Computed values

Calculations on Sr (space group Pm-3m) (no spin) with r2SCAN yield a ΔHf of 0.05 eV atom⁻¹.
Calculations on Bi2In2Se5 (space group P-3m1) with HSE06 yield a computed min. direct gap of 0.75 eV and a computed energy gap including spin-orbit interaction of 0.14 eV.